DFT results

compound & space group & functional & plasma frequency ω$_p$ [eV] & root mean square (RMS) electron velocity on the Fermi surface [×10⁵ m/s] & λ × ρ$_0$ [×10⁻¹⁶ Ω m²] & ħω_p,min [eV] & maximum plasma frequency [eV] & figure of merit ρλ along the optimal transport axis [×10⁻¹⁶ Ω m²] \\
\hline
Sc2MgAu2 & P4/mbm & r2SCAN & 3.91 & 3.82 & 13.6 & 3.50 & 4.62 & 10.6 \\